DFT results

Sr5CaSn10 [Amm2] by r²SCAN -> density 5.555 g/cm³, mean distance to the nearest neighbour 3.145 Å, lattice constant a 10.84 Å, lattice constant b 10.67 Å, lattice constant c 8.608 Å, mean distance from Sr to its 9 nearest neighbours 3.522 Å
Ca₄Pd₃Ag [Pmm2] by r²SCAN -> lattice constant a 3.954 Å, lattice constant b 4.472 Å, lattice constant c 10.91 Å, density 5.056 g/cm³, mean distance to the nearest neighbour 2.899 Å, mean distance from Ag to its 2 nearest neighbours 2.762 Å